the gas-phase dissociative ionization e⁻ + TaHCl3 → TaCl3 + H⁺ + 2 e⁻ by PBE0-D3(BJ)//ωB97X-D3(BJ) (remark: not checked against measurements; a ground state's spin is unsure) -> minimum energy thermochemically required for the reaction at 0 K 16.43 eV
reaction ClF(g) + e⁻ → Cl⁺(g) + F⁻(g) + e⁻ by ωB97M-V//ωB97X-D3(BJ) (remark: not checked against measurements) -> minimum energy thermochemically required for the reaction at 0 K 12.30 eV
the gas-phase dissociative ionization e⁻ + W(CO)4(N2) → W(CO)4⁺ + N2 + 2 e⁻ by PBE0-D3(BJ)//ωB97X-D3(BJ) (remark: not checked against measurements) -> minimum energy thermochemically required for the reaction at 0 K 9.33 eV
gas-phase negative ion formation via e⁻ + NbFCl₃ → NbFCl₂ + Cl⁻ by r2SCAN-D4//ωB97X-D3(BJ) (remark: not checked against measurements) -> minimum energy thermochemically required for the reaction at 0 K 0.62 eV
gas-phase dissociative electron attachment e⁻ + SnMe3(SiMe3) → SnMe3 + SiMe3⁻ by PBE0-D3(BJ)//ωB97X-D3(BJ) (remark: not checked against measurements) -> minimum energy thermochemically required for the reaction at 0 K 2.15 eV
gas-phase dissociative electron attachment e⁻ + In(O)Me → InO⁻ + CH3 by B2GP-PLYP-D3(BJ)//ωB97X-D3(BJ) (remark: not checked against measurements) -> minimum energy thermochemically required for the reaction at 0 K -0.07 eV
the gas-phase dissociative ionization e⁻ + GaMe2(OH) → GaMe2 + OH⁺ + 2 e⁻ by CCSD(T)//ωB97X-D3(BJ) (remark: not checked against measurements) -> minimum energy thermochemically required for the reaction at 0 K 17.69 eV
dissociative electron capture by CF₃CF=CH₂ in the gas phase to give CF₃CCH₂⁻ and atomic fluorine, parent molecule: 2,3,3,3-tetrafluoropropene by r2SCAN-D4//ωB97X-D3(BJ) (remark: not checked against measurements) -> minimum energy thermochemically required for the reaction at 0 K 3.43 eV